Calculated properties

According to ωB97M-V//PBE0-D3(BJ), the gas-phase reaction Pt(CO)3(PF3) → Pt(CO)2(PF3) + CO (remark: not checked against measurements) has a reaction Gibbs energy, ΔrG, at T = 298 K and p = 1 bar of 12 kJ/mol, a reaction Gibbs energy, ΔrG, at T = 500 K and p = 1 bar of -22 kJ/mol and a reaction Gibbs energy, ΔrG, at T = 700 K and p = 1 bar of -56 kJ/mol.